In3Al2As2Sb3 (Cm) / PET-OMAD-S (machine-learned potential) / average volume per atom 29.6 Å3/atom
Li<sub>2</sub>PbSnS<sub>2</sub>Se<sub>2</sub> (P2), +0.75% biaxial strain in the (001) plane / PET-OMat-S (machine-learned potential) (remark: doubtful) / strain-induced change in total energy 0.303 meV/atom / mean in-plane normal stress in the tension-positive convention 0.261 GPa
ZnCd4S4Se (P1) / r²SCAN / average volume per atom 24.8 Å3/atom
Mn<sub>2</sub>RuGaN (P4/mmm) / TPSS / magnetic moment per atom 0.95 μB per atom
Ag<sub>5</sub>FI<sub>4</sub> (I4/mmm) / PBEsol / average volume per atom 26.0 Å3/atom
rhombohedral BiHfBa2O6 (R-3, #148) / r²SCAN / average volume per atom 15.6 Å3/atom
Hf<sub>2</sub>GaAl<sub>3</sub> (R-3m) / HSE06 / G<sub>VRH</sub> 99.35 GPa / polycrystalline Young's modulus (Hill) 235.4 GPa / single-crystal elastic constant C11 255.2 GPa / single-crystal elastic constant C12 57.45 GPa / single-crystal elastic constant C13 61.09 GPa / single-crystal elastic constant C33 250.3 GPa
YNi<sub>4</sub>Si<sub>6</sub> (I-42m) / HSE12s / average DOS within approximately ±0.4 eV of the Fermi level 0.287 states/eV per atom
InTe<sub>2</sub> (Cmcm) / r2SCAN+D3(BJ) (remark: doubtful: it relaxed to a cell whose proportions differ from the given one's by over 8%) / average DOS within approximately ±0.2 eV of the Fermi level 0.190 states/eV per atom
pentaerythritol (C<sub>5</sub>H<sub>12</sub>O<sub>4</sub>), at 2 GPa / HSE06+BSE / E<sub>B</sub> of the lowest-lying direct exciton 1.261 eV / lowest bright exciton energy 5.788 eV / refractive index n at 589 nm with electron-hole interaction 1.661
CsHgCoH<sub>6</sub> (P312), at 3 GPa / PBEsol / calculated lowest direct band-gap energy E<sub>dir</sub> 1.639 eV
Sc3Zn2In (P4/mmm) / PET-OMat-S (machine-learned potential) (remark: without LO-TO splitting) / top zone-centre optical mode 206 cm-1
VS (P63mc), spins parallel / r²SCAN / calculated bandgap energy 0.00 eV
C<sub>2</sub>H<sub>9</sub>N<sub>4</sub>O<sub>4</sub>As (Cc) / PET-MAD-S 1.6+D3(BJ) (machine-learned potential) (remark: without LO-TO splitting) / top zone-centre optical mode 3550 cm-1
SnSTe (P2/m) / LDA / average DOS within approximately ±0.2 eV of the Fermi level 0.227 states/eV per atom
LuScC3N6 (R3) / PBEsol / average volume per atom 14.2 Å3/atom